DFT results

the Y-Pt-Ag compound Y2PtAg (P4/mmm) was studied in PET-OMat-S (machine-learned potential), where its elastic constant C44 equals 34.87 GPa, its Poisson's ratio (Hill average) equals 0.332, its longitudinal speed of sound in a polycrystal equals 3.724 km/s, its transverse speed of sound in a polycrystal equals 1.869 km/s and its elastic Debye temperature equals 220.2 K.

Within r²SCAN+D4, the Sr-Mg-Ag compound SrMgAg5 (I-4m2) is found to have a volume of 20.4 Å³ per atom.

Within WC, the Ti-Mo-Ga compound Ti2MoGa (P4/mmm) is found to have a volume of 15.5 Å³ per atom.

Within DFT-PBEsol, the lanthanum nickel platinum silicide La4NiPt3Si4 (C2) is found to have a density of states within about 0.4 eV of the Fermi level of 0.705 states/eV per atom.

L10 PtV (+2% uniaxial strain along [001], other dimensions held) was studied in PET-OMat-S (machine-learned potential) (remark: without LO-TO splitting), where its highest zone-center phonon frequency equals 203 cm⁻¹.

Within rSCAN, SiSeO (I2_12_12_1) (remark: doubtful: it includes the strain energy of another functional's geometry) is found to have a formation energy of -1.64 eV per atom.

Within HISS+SOC, the magnesium cadmium zinc telluride MgCd2ZnTe4 (R3m) is found to have a calculated smallest direct gap of 1.794 eV.

Within DFT-HSE06, the terbium niobium silicide TbNbSi (P4/nmm) is found to have a density of states within about 0.2 eV of the Fermi level of 1.185 states/eV per atom, a spin polarisation near the Fermi level of -78.60 % and a largest spin moment on one atom of 6.377 μB.

CdAgPO4 (I-4) (on the lattice of NaCdPO4) was studied in DFT-PBEsol, where its static dielectric constant equals 8.2.

the W-Ni compound WNi2 (P6/mmm) was studied in BEEF-vdW, where its volume equals 12.5 Å³ per atom.

Within LDA+SOC, LiClF4 (I-4) is found to have a calculated band gap of 3.43 eV.

LiAgS (F-43m) was studied in MACE-MPA-0 (machine-learned potential), where its lowest optical phonon at the zone centre (negative if imaginary) equals 113.5 cm⁻¹.

NbRuNiAl (I-4m2) (at 4 GPa) was studied in DFT-HSE06, where its lowest optical phonon at the zone centre (negative if imaginary) equals 163.1 cm⁻¹.

Within DFT-HSE06, zirconium germanate (ZrGeO4) (C2/m) is found to have a density of 4.871 g/cm³, a mean distance to the nearest neighbour of 1.833 Å, a lattice constant a of 12.13 Å, a lattice constant b of 3.860 Å, a lattice constant c of 7.146 Å and a β of the conventional cell of 111.8 °.

TaNi5 (Cmmm) (-2.25% biaxial strain in the (001) plane, other dimensions held) was studied in DFT-r2SCAN, where its lowest optical phonon at the zone centre (negative if imaginary) equals 159.5 cm⁻¹.

MgZnO2 (P4/nmm) was studied in DFT-r2SCAN, where its volume equals 9.5 Å³ per atom.

Within DFT-r2SCAN, TaVIr2 (I-4m2) (on the lattice of TaCoIr2) is found to have a mean distance to the nearest neighbour of 2.688 Å and a mean distance from the V site to its 12 nearest neighbours of 2.704 Å.

Within PET-OMat-S (machine-learned potential), Cs2TeBr4I2 (I4/mmm) (remark: without LO-TO splitting) is found to have a highest zone-center phonon frequency of 179 cm⁻¹.

Within DFT-PBEsol, MoAg2Cu (I4/mmm) is found to have a volume of 15.1 Å³ per atom.

Within r²SCAN+D3(BJ), Mo3S2SeTe3 (Cm) is found to have a volume of 22.1 Å³ per atom.

Ge2O3 (R-3) was studied in mBEEF (remark: doubtful: it includes the strain energy of another functional's geometry), where its formation energy equals -1.61 eV per atom.

the zirconium titanium silicide ZrTiSi (I4/mmm) (+2.4% biaxial strain in the (001) plane, other dimensions held) was studied in DFT (LDA), where its density of states within about 0.2 eV of the Fermi level equals 0.965 states/eV per atom, its energy relative to the unstrained cell equals 19.76 meV/atom and its mean in-plane stress, positive in tension equals 7.457 GPa.

Within DFT-r2SCAN, the yttrium gallium indium nitride Y3GaInN5 (Imm2) is found to have a density of 6.463 g/cm³, a mean distance to the nearest neighbour of 2.314 Å, a lattice constant a of 3.347 Å, a lattice constant b of 4.807 Å, a lattice constant c of 16.65 Å and a mean distance from the Y site to its 6 nearest neighbours of 2.388 Å.

Ga4Te5Se (Cm) was studied in r²SCAN+D3(BJ) (remark: doubtful: the cell and its end members may not have kept one structure), where its energy of mixing from Ga2Se3 and Ga2Te3 in the C2/m structure equals 17.09 meV/atom.